SevenNet-l3i5 (machine-learned potential) run on sodium antimonate in Cmcm, -1% uniaxial strain along [010] finished: strain energy = 0.880 meV per atom, σ (uniaxial, tension positive) = -2.388 GPa
SevenNet-0 (machine-learned potential) run on ZrRuSi in Pnma, +1.2% uniaxial strain along [001] finished: strain energy = 0.626 meV per atom, σ (uniaxial, tension positive) = 1.003 GPa